Calculations on Zr4SnC2Sb (space group P-6m2) (at 9 GPa) with r²SCAN yield an electronic DOS in a window of about ±0.2 eV centered on the Fermi energy of 0.438 states/eV per atom.

Calculations on Heusler TiCu₂Al ((111) in-plane biaxial strain of +1.2%) with LDA yield an electronic DOS in a window of about ±0.2 eV centered on the Fermi energy of 0.445 states/eV per atom and an average v_F of 4.751 10⁵ m/s.

Calculations on Ru3CoAl4 (space group I4/mmm) (+1.5% biaxial strain in the (110) plane, other dimensions held) with r²SCAN yield an electronic DOS in a window of about ±0.2 eV centered on the Fermi energy of 0.628 states/eV per atom, an elastic strain energy of 8.427 meV per atom and a mean in-plane stress σ_∥ (positive = tensile) of 6.984 GPa.

With HSE, we obtain for Nb2GaC MAX phase (space group P63/mmc) (+2.4% uniaxial strain along [11-20]) an electronic DOS in a window of about ±0.2 eV centered on the Fermi energy of 0.353 states/eV per atom, an elastic strain energy of 6.098 meV per atom and a σ_uniaxial (tensile > 0) of 5.505 GPa.

Calculations on VRh3 (space group Pm-3m) (+0.8% biaxial strain in the (111) plane) with TPSS yield an electronic DOS in a window of about ±0.2 eV centered on the Fermi energy of 0.599 states/eV per atom, an average v_F of 4.787 10⁵ m/s, an elastic strain energy of 3.128 meV per atom and a mean in-plane stress σ_∥ (positive = tensile) of 4.833 GPa.

Calculations on Sr₂LiAuIn₄ (space group #38) with r²SCAN yield an electronic DOS in a window of about ±0.2 eV centered on the Fermi energy of 0.391 states/eV per atom.

With HSE, we obtain for Pt₃Co₃Al₂ (space group #47) an electronic DOS in a window of about ±0.2 eV centered on the Fermi energy of 0.256 states/eV per atom, a spin polarization ratio near the Fermi energy of -26.29 % and a largest single-site spin moment (m_max) of 1.994 μB.

With r²SCAN, we obtain for Ti2Ta3V3 (space group Immm) (at 20 GPa) an electronic DOS in a window of about ±0.2 eV centered on the Fermi energy of 1.357 states/eV per atom.

With HSE, we obtain for AgCu₃ (space group #12) an electronic DOS in a window of about ±0.2 eV centered on the Fermi energy of 0.218 states/eV per atom and an average v_F of 13.56 10⁵ m/s.

Calculations on NbAg₂ (space group #191) (at the lattice parameters of NbCu₂) with r²SCAN yield an electronic DOS in a window of about ±0.2 eV centered on the Fermi energy of 0.233 states/eV per atom, an average v_F of 7.464 10⁵ m/s, a G_VRH of 151.1 GPa, an isotropic Young's modulus in the Voigt–Reuss–Hill (VRH) scheme of 405.1 GPa, a single-crystal elastic constant C11 of 712.0 GPa and a single-crystal elastic constant C12 of 357.3 GPa.

Calculations on BaAgPb₆ (space group #123) (at the lattice parameters of BaAgIn₆) with GGA-PBEsol (remark: doubtful) yield an electronic DOS in a window of about ±0.2 eV centered on the Fermi energy of 0.368 states/eV per atom.

Calculations on NiWAs₂ (space group #194) (at the lattice parameters of NiWP₂) with LDA yield an electronic DOS in a window of about ±0.2 eV centered on the Fermi energy of 0.239 states/eV per atom.

Calculations on CsIrF6 (space group R-3m) (+0.75% uniaxial strain along [0001]) with GGA-PBEsol (remark: doubtful: the average over energy may be far from the value at the Fermi level itself, and can even change the other way) yield an electronic DOS in a window of about ±0.2 eV centered on the Fermi energy of 0.969 states/eV per atom.

Calculations on LiNi₅ (space group #189) with GGA-PBEsol yield an electronic DOS in a window of about ±0.2 eV centered on the Fermi energy of 1.449 states/eV per atom, a spin polarization ratio near the Fermi energy of -72.66 % and a largest single-site spin moment (m_max) of 0.564 μB.

Calculations on Ag3Ru4 (space group R-3m) (+2% biaxial strain in the (0001) plane) with TM yield an electronic DOS in a window of about ±0.2 eV centered on the Fermi energy of 0.997 states/eV per atom.

With r²SCAN, we obtain for BaSrMg2Si2 (space group P4mm) an electronic DOS in a window of about ±0.2 eV centered on the Fermi energy of 0.068 states/eV per atom.